formula  space group  functional  result
NbMoS2Se2  #187  MS2  N(E) within ~0.2 eV of EF 0.502 states/eV per atom
Cu  Fm-3m  optB88-vdW  N(E) within ~0.2 eV of EF 0.303 states/eV per atom; average vF 11.03 10⁵ m/s